{"formula": "zinc-blende GaAs", "sg": "F-43m", "case": "-0.75% biaxial strain in the (001) plane", "xc": "PBE", "crystal density [g/cm^3]": 5.106, "mean NN distance [angstrom]": 2.481, "smallest first-neighbour distance of arsenic [angstrom]": 2.481, "longest As–X distance (X = first-shell neighbor) [angstrom]": 2.481, "strain along the (001) plane normal [%]": 0.628, "measured": "unstrained GaAs (F-43m): density = 5.32 g/cm³ (semi-insulating)"}
{"formula": "SnIn2Se2Te2", "sg": "R3m, No. 160", "xc": "rev-vdW-DF2", "crystal density [g/cm^3]": 6.343, "mean NN distance [angstrom]": 2.862, "lattice parameter a [angstrom]": 4.189, "c lattice constant [angstrom]": 39.36, "average distance from the In site to its 6 nearest neighbors [angstrom]": 2.975}
{"formula": "Al6P4SbAs", "sg": "Pm, No. 6", "xc": "PBEsol", "crystal density [g/cm^3]": 3.014, "mean NN distance [angstrom]": 2.397, "lattice parameter a [angstrom]": 6.880, "unit-cell parameter b [angstrom]": 3.972, "c lattice constant [angstrom]": 9.728, "cell angle beta (conventional cell) [°]": 90.07}
{"formula": "intermetallic PtNi3Pb4", "sg": "R3m, No. 160", "xc": "PBE", "crystal density [g/cm^3]": 12.52, "mean NN distance [angstrom]": 2.752, "lattice parameter a [angstrom]": 8.433, "c lattice constant [angstrom]": 7.754, "average distance from the Pb site to its 13 nearest neighbors [angstrom]": 3.203}
{"formula": "B2NSb", "sg": "P3m1, No. 156", "xc": "rev-vdW-DF2", "crystal density [g/cm^3]": 4.776, "mean NN distance [angstrom]": 2.053, "lattice parameter a [angstrom]": 2.745, "c lattice constant [angstrom]": 16.77, "avg. 1NN shell distance (Sb site) [angstrom]": 2.603}
{"formula": "HfGeO4", "sg": "I-4m2, No. 119", "xc": "PBE", "crystal density [g/cm^3]": 6.851, "mean NN distance [angstrom]": 1.952, "lattice parameter a [angstrom]": 3.865, "c lattice constant [angstrom]": 10.23}
{"formula": "LiPdO6Cl", "sg": "P312, No. 149", "xc": "PBE", "crystal density [g/cm^3]": 4.176, "mean NN distance [angstrom]": 1.804, "lattice parameter a [angstrom]": 4.877, "c lattice constant [angstrom]": 4.726, "average distance from the Pd site to its 6 nearest neighbors [angstrom]": 1.988}
{"formula": "ZrVSi2", "sg": "Pmmm", "xc": "PBE", "crystal density [g/cm^3]": 5.282, "mean NN distance [angstrom]": 2.653, "lattice parameter a [angstrom]": 3.632, "unit-cell parameter b [angstrom]": 3.868, "c lattice constant [angstrom]": 4.439, "average distance from the V site to its 12 nearest neighbors [angstrom]": 2.821}
{"formula": "Hg5Zn3S7Se", "sg": "P3m1", "xc": "PBE", "crystal density [g/cm^3]": 6.292, "mean NN distance [angstrom]": 2.487, "lattice parameter a [angstrom]": 4.098, "c lattice constant [angstrom]": 27.27, "average distance from the Hg site to its 4 nearest neighbors [angstrom]": 2.582}
{"formula": "potassium lithium sulfide K5LiS6", "sg": "Amm2, No. 38", "xc": "PBE", "crystal density [g/cm^3]": 1.816, "mean NN distance [angstrom]": 2.598, "lattice parameter a [angstrom]": 5.819, "unit-cell parameter b [angstrom]": 14.92, "c lattice constant [angstrom]": 8.314, "average distance from the K site to its 6 nearest neighbors [angstrom]": 3.213}
{"formula": "NiS", "sg": "Fm-3m", "case": "-1% biaxial strain in the (001) plane", "xc": "PBEsol", "crystal density [g/cm^3]": 6.058, "mean NN distance [angstrom]": 2.305, "smallest first-neighbour distance of nickel [angstrom]": 2.305, "longest Ni–X distance (X = first-shell neighbor) [angstrom]": 2.341, "strain along the (001) plane normal [%]": 0.579, "measured": "unstrained NiS (phase not stated): density = 5500 kg/m³"}
{"formula": "rock-salt KF", "xc": "LDA", "crystal density [g/cm^3]": 2.807, "mean NN distance [angstrom]": 2.581, "lattice parameter a [angstrom]": 5.161, "average distance from the K site to its 6 nearest neighbors [angstrom]": 2.581, "measured": "density = 2.48 g/cm³ (NaCl type, 293 K), a = 5.31 Å (NaCl type, derived from density with Avogadro number 6.2e23, from measured density)"}